{"formula": "Ta", "sg": "Im-3m", "case": "free-standing wire, 1.32 nm across and running along [100],, 25 atoms per repeat, 300 K, current along the wire", "xc": "PBEsol + non-self-consistent spin-orbit coupling on rescaled r²SCAN geometries", "remark": "not checked against measurements; functionals differ widely on its moments", "ballistic conductance for a Fermi level shift of -0.2 eV [G₀]": 23.1, "ballistic conductance for a Fermi level shift of -0.1 eV [G₀]": 26.6, "ballistic conductance for a Fermi level shift of +0.1 eV [G₀]": 22.1, "ballistic conductance for a Fermi level shift of +0.2 eV [G₀]": 20.5}
{"formula": "Cl at the Σ5 CSL twist boundary on the (001) plane of fcc Rh", "case": "substituting for Rh, 2.77 solute atoms per nm²", "xc": "LAK + Landauer transport", "remark": "the same calculation in r2SCAN missed its lab check on pure metals' clean boundaries; may not be converged", "solute-induced increase in specific grain boundary resistance [fΩ m²]": 0.141, "RA product [fΩ m²]": 0.516, "mean electron reflectance [%]": 55.3, "G/A (Landauer) [×10¹⁵ S/m²]": 1.072}
{"formula": "TiSi2", "sg": "Fddd", "case": "suspended (001)-oriented film, 1.7 nm in thickness,, with a the shortest axis and c the longest, 8 atomic layers, with 5.1 N atoms/nm² adsorbed in an ordered layer on the top face, 300 K, current along [1-10]", "xc": "PBEsol on rescaled r²SCAN geometries", "remark": "not checked against measurements; functionals differ widely on its moments", "ballistic Landauer conductance per width [G₀/nm]": 9.69, "specific ballistic conductance Gb/A [×10¹⁵ S/m²]": 0.442, "per-area ballistic conductance ratio (G/A)/(G/A)_bulk": 0.708, "conductivity ratio σ/σ_bulk assuming equal, constant relaxation times": 0.439, "G_bal/G_bal,clean along the same crystal direction": 0.947}
{"formula": "hydroxylated monoclinic HfO2(-111) surface (2.3 terminal OH/nm², 2.3 bridging OH/nm²)", "case": "Cl atom (bonded to H, and to Hf of the surface; donating an H bond to O) of intact adsorbed HCl, coverage 0.76 per nm²", "xc": "r²SCAN ΔSCF on r²SCAN+rVV10 geometries", "remark": "its lab check passed, but had no case like this; at best metastable, as a reacted form is lower", "BE(Cl 2p3/2) relative to E_vac of the surface prior to adsorption (single-line experimental calibration) [eV]": 205.56}
{"formula": "bilayer of α-In2Se3 (fourfold side down) on α-In2Se3 (fourfold side up) with its upper layer shifted 5/12 of the cell's long diagonal from AcBbA AbBcA stacking", "case": "at +2% biaxial strain, sites lettered from the bottom, anions in capitals, AcBbA BcCaB is at 1/3", "xc": "r²SCAN+rVV10", "remark": "not checked against measurements; a layer's own planes slip at some shifts, so it may keep its form only by symmetry", "E − E(AcBbA BcCaB) [meV per unit cell]": 11.80, "interlayer spacing d (between the facing atomic planes) [angstrom]": 3.152, "ΔV (top vacuum − bottom vacuum) [mV]": 7.8}
{"formula": "amorphous form of InGaZnO4", "case": "O atom (neighbours Ga at 1.91 Å (which has 5 O), In at 2.11 Å (5 O), In at 2.15 Å (6 O); 2.41 Å from the defect) at an O vacancy (charge 0; the missing O was bonded to 1 In and 3 Ga; nearest metals Ga at 1.8 Å, Ga at 2.3 Å, Ga at 2.3 Å, In at 2.4 Å and Ga at 3.6 Å)", "xc": "r²SCAN ΔSCF", "remark": "not checked against measurements; a learned potential made the glass; it may ionize in a larger cell", "O 1s binding energy relative to the average for oxygen in the defect-free film [eV]": -0.50}
{"formula": "diamond cubic Si", "case": "pair made of substitutional S and a Cl interstitial defect, charge 0, spin 1/2, about Cs symmetry, nucleus: Si with 1 Cl at 2.09 Å and 3 Si at 2.32 to 2.34 Å, 4.77 Å from the atom with the most spin", "xc": "r²SCAN on HSE06 geometries", "remark": "the isotropic part lacks core polarization", "isotropic ²⁹Si hyperfine parameter A_iso [MHz]": -20.4, "silicon-29 dipolar hyperfine coupling constant (A∥ − A_iso)/2 [MHz]": -7.10}
{"formula": "gas-phase dissociative electron attachment e⁻ + Ge(OEt)4 → Ge(OEt)3⁻ + OEt", "xc": "ωB97M-V//ωB97X-D3(BJ)", "remark": "not checked against measurements; a structure keeps a stray imaginary mode", "thermodynamic energy threshold E_thr at 0 K [eV]": 1.18}
{"formula": "As(SiH3)⁻(g) → As⁻(g) + SiH3(g)", "xc": "ωB97M-V//ωB97X-D3(BJ)", "remark": "not checked against measurements", "dissociation energy at 0 K [eV]": 3.25}
{"formula": "a-MoO3 with 4.1 OH/nm² (Mo native oxide model)", "case": "reaction Hf(NMe2)4 → Hf(NMe2)3* + NMe2* (Hf(NMe2)4 = tetrakis(dimethylamido)hafnium) at a full inhibitor layer of butanethiol (bound by BuSH + OH* → C4H9S* + H2O; 4.1 per nm²), less one molecule per cell,, 1.46 nm² cell, gas at 10 Pa", "xc": "transition-state theory on HSE06-D3(BJ)//r²SCAN+rVV10", "remark": "not checked against measurements; from a constrained structure, not a true saddle; one patch of a glass that a learned potential made; with estimated vibrations", "log10 of the surface reaction rate constant relative to the adsorbed state, k in s⁻¹, T = 250 °C": 7.9}
{"formula": "gaseous GaS⁺", "case": "triplet, cation of: gallium monosulfide", "xc": "PBE0-D3(BJ)//ωB97X-D3(BJ)", "remark": "the singlet is spin-contaminated, so the true gap is probably about twice this", "electronic energy of the singlet state with respect to the triplet state [eV]": 0.32}
{"formula": "free-standing brookite TiO2(100) slab with 2 cation layers", "case": "indexed on a 9.2 × 5.4 × 5.1 Å cell, bare", "xc": "HSE06 on r²SCAN+rVV10 geometries", "remark": "not checked against measurements; the film left that phase as it relaxed, and what it became depends on the search", "surface excess energy per unit area relative to the parent crystal, averaged over both sides [J/m^2]": 0.653, "magnitude of the vacuum-level step across the film [eV]": 0.00}
{"formula": "intermediate of the gas-phase ligand exchange Cu(iPr-amd) + AlH(CH3)2 → CuH + Al(iPr-amd)(CH3)2", "case": "singlet, with both the old and the new bonds; iPr-amd: N,N'-diisopropylacetamidinate", "xc": "ωB97X-D3(BJ)", "distance between the Cu and N atoms whose bond is broken in the reaction [angstrom]": 1.91, "bond order (Mayer) of the Cu–N bond broken on going from reactants to products": 0.56, "distance between the Al and H atoms whose bond is broken in the reaction [angstrom]": 1.91, "bond order (Mayer) of the Al–H bond broken on going from reactants to products": 0.32, "copper–hydrogen distance for the bond that the reaction forms [angstrom]": 1.55, "MBO of the Cu–H bond that forms in the reaction": 0.62}
{"formula": "isolated neutral Se–Mo diatomic system", "case": "lowest electronic state found, relative to the separate atoms", "xc": "scalar-relativistic PBE0", "remark": "not checked against measurements", "interaction energy ΔE_int at 1.3 Å [eV]": 45.63, "interaction energy ΔE_int at 1.4 Å [eV]": 28.45, "interaction energy ΔE_int at 1.5 Å [eV]": 16.86, "interaction energy ΔE_int at 1.6 Å [eV]": 9.300, "interaction energy ΔE_int at 1.8 Å [eV]": 1.261, "interaction energy ΔE_int at 2 Å [eV]": -2.055}
{"formula": "silanol-terminated SiO2(101) in the α-cristobalite structure, αOH = 4.9 OH/nm² (single silanols only)", "case": "reaction O-SiH2(NHtBu)* + NH3 → O-SiH2(NH2)* + tBuNH2 (co-reactant's ligand exchange; following O-H* + SiH2(NHtBu)2 → O-SiH2(NHtBu)* + tBuNH2; the grafted Si is bonded to one O of the surface), 1.63 nm² cell", "xc": "ωB97M-V//r²SCAN+rVV10 with a CCSD(T) cluster correction", "remark": "not checked against measurements; the by-product is still bonded", "energy of reaction from isolated reactants to adsorbed products, before any product desorbs [eV]": 0.08, "desorption energy of the gaseous product [eV]": 0.36}
{"formula": "K3Hg11", "sg": "Immm", "case": "r2SCAN structure, axes a < b < c", "xc": "GGA-PBEsol", "Sharvin conductance per unit area through the (001) plane [×10¹⁵ S/m²]": 0.249, "Sharvin conductance per unit area through the (100) plane [×10¹⁵ S/m²]": 0.278, "Sharvin conductance per unit area through the (010) plane [×10¹⁵ S/m²]": 0.238, "Sharvin conductance per unit area through the (110) plane [×10¹⁵ S/m²]": 0.273, "Sharvin conductance per unit area through the (101) plane [×10¹⁵ S/m²]": 0.282, "Sharvin conductance per unit area through the (011) plane [×10¹⁵ S/m²]": 0.252}